Simulation summary

## C$_{16}$H$_{8}$F$_{4}$N$_{2}$S$_{2}$ (space group P2$_{1}$/c), N vacancy, in equilibrium with the host's decomposition products
r2SCAN+rVV10 with HSE06 band edges results
formation energy with the Fermi level at midgap: 1.67 eV

## zinc-blende GeSi (space group F-43m), Ir on Ge's site, in the growth that favours it most
r2SCAN with HSE06 band edges results
formation energy with the Fermi level at midgap: 1.92 eV